Calculated properties

* Ba3MoO6 (R-3, no. 148), electrons in the conduction band: r2SCAN + spin-orbit coupling S at carrier concentration 1e+18 cm⁻³ and T = 300 K -629 μV K⁻¹, S at carrier concentration 1e+19 cm⁻³ and T = 300 K -431 μV K⁻¹, S at carrier concentration 1e+20 cm⁻³ and T = 300 K -238 μV K⁻¹, S at carrier concentration 1e+21 cm⁻³ and T = 300 K -70 μV K⁻¹
* Sr2PbZrO6 (P21/c): r²SCAN Sr RMS displacement per axis at 298 K 0.087 Å, Pb RMS displacement per axis at 298 K 0.058 Å, Zr RMS displacement per axis at 298 K 0.060 Å, O RMS displacement per axis at 298 K 0.092 Å
* HfTeO5 (C2/c, no. 15): r²SCAN maximum phonon frequency 977 1/cm, highest LO phonon frequency at Γ 972 1/cm, average phonon frequency ⟨ω⟩ 395 1/cm, Debye temperature from the mean phonon frequency 758 K, width of the largest phonon bandgap 44 1/cm, zero-point vibrational energy 73.5 meV atom⁻¹
* Cu2MgSiSe2S2 (Fmm2, no. 42), for T = 300 K: r²SCAN median phonon mean free path for heat conduction 120 nm, median group velocity v_g of the heat carriers 2.5 km/s, median τ of heat-carrying phonons 43 ps
* sulvanite Cu3NbTe4 (P-43m): r2SCAN+rVV10 and r2SCAN (remark: signs depend on the cell's orientation) piezoelectric coefficient d14 -3.9 pC/N
* Ba2PtTiO6 (Fm-3m, no. 225): r²SCAN Ba RMS displacement per axis at 0 K 0.033 Å, Pt RMS displacement per axis at 0 K 0.024 Å, Ti RMS displacement per axis at 0 K 0.039 Å, O RMS displacement per axis at 0 K 0.056 Å
* Sr4CrTaO8 (Cmmm, no. 65): r2SCAN+U (remark: without LO-TO splitting) top zone-centre optical mode 866 1/cm
* SrRuTeO6 (P312, no. 149), for T = 600 K: r²SCAN κ_L along a 3.1 W/(m·K), b-direction phonon thermal conductivity k_ph 3.1 W/(m·K), LTC along the c-axis 1.6 W/(m·K)